First-principles data

* hydrogen-terminated silicon (100)-(2×1) with one hydrogen atom at each end of every dimer, band of the C-C stretch of CH3 bonded to C (mixed with the wag of CH2 bonded to C and Si; one mode per cell) at the reacting site after the step Si-H* + Si(nPr)(OMe)3 → Si-Si(nPr)(OMe)2* + MeOH, in-plane cell area of 1.2 nm²: DFT (PBEsol) (remark: the product may have lower forms) harmonic normal-mode frequency 1029 cm^-1
* amorphous SiO2 with 4.1 OH per nm², band of the rock of CH3 bonded to N (mixed with the bend of OH bonded to Si; umbrella of CH3 bonded to Si; the higher in wavenumber of 2 such; 2 modes per cell) at the reacting site after the step O-H* + SiMe3(NMe2) → O-SiMe2(NMe2)* + CH4, 1.5 nm² cell: rev-vdW-DF2 (remark: such values missed their lab check in r2SCAN+rVV10; one small patch, and a learned potential made the glass; the product may have lower forms) harmonic band position averaged over modes with intensities as weights 1242 cm^-1